Computed values

When Si3H8 adsorbed on Si-terminated IrSi(011) (axes b < a < c) with 7.6 Si per nm² adsorbed beforehand (cell cross-section 1.57 nm^2) is calculated with rev-vdW-DF2, the adsorbate Si–H bond length is 1.50 angstrom and the internal Si-Si bond length of the adsorbate is 2.36 angstrom.
When SiH4 on Mo3Si(110) with Si termination and an I precoverage of 5.9 per nm² (cell cross-section 1.35 nm^2) is calculated with rev-vdW-DF2, the adsorbate Si–H bond length is 1.49 angstrom.
We ran rev-vdW-DF2 on adsorbed Si3H8 on the Si-terminated CoSi2(111) slab with a preadsorbed iPr-dad coverage of 0.7 nm⁻² (1.49 nm² cell, iPr-dad: 1,4-diisopropyl-1,4-diazabutadiene) and found that its adsorbate Si–H bond length is 1.50 angstrom and its internal Si-Si bond length of the adsorbate is 2.35 angstrom.
When SiH3Cl(ads) on TaSi2(10-12) (Si-term., 3.9 N(CH3)2/nm² preadsorbed) (cell cross-section 1.53 nm^2) is calculated with rev-vdW-DF2 (remark: a pose with a barely broken bond is lower; an adsorbed state may be short-lived), the adsorbate Si–H bond length is 1.49 angstrom and the adsorbate Si–Cl bond length is 2.08 angstrom.